Within DFT (r2SCAN), an O atom (bonded to 2 In and 1 Zn; 3.05 Å from the defect) at an O vacancy holding one H (charge +1; as H on metal; the missing O was bonded to 2 Ga and 1 Zn; nearest metals Ga at 1.7 Å, Zn at 1.8 Å, Ga at 2.1 Å, Zn at 3.6 Å and In at 3.6 Å) in amorphous InGaZnO₄ quenched at 3 K/ps (remark: not checked against measurements; a learned potential made the glass; includes a lasting rearrangement of the glass; without the cell's charged background, about 0.2 eV higher per unit of positive charge; with the core hole its sign may differ) is found to have a ΔE_B(O 1s, initial state) with respect to the pristine-film O average of -0.47 eV and an initial-state O 1s core-level shift (CLS) from the same atom's binding energy in the pristine structure of 0.14 eV.